DFT results

Task: estimate the r2SCAN result for AuF4 (space group Fdd2).
Answer: electron density-of-states effective mass 9.9 m_e, NC (300 K) 7.8e+20 cm⁻³, energy of the next same-spin conduction band above the lowest conduction band 0.12 eV, hole mass 7.4 m_e, valence-band density-of-states effective mass 7.6 m_e and effective density of states in the valence band at 300 K 5.3e+20 cm⁻³

Task: estimate the r2SCAN + spin-orbit coupling result for rhombohedral HS2Ta (space group R3m, rhombohedral).
Answer: valence-band spin-splitting energy 3 meV and spin splitting of the conduction band 180 meV

Task: estimate the r2SCAN result for cubic HfIrMnRh (space group F-43m, cubic).
Answer: 11 component of the elastic stiffness tensor in Voigt notation 257 GPa, 12 component of the elastic stiffness tensor in Voigt notation 174 GPa and 44 component of the elastic stiffness tensor in Voigt notation 109 GPa

Q: What does r2SCAN give for orthorhombic O2Rb2 (space group Immm, orthorhombic)?
A: The b-axis hole effective mass is 2.2 m_e, the c-axis hole mass mh,c is 3.2 m_e and the mh* along a is 4.1 m_e.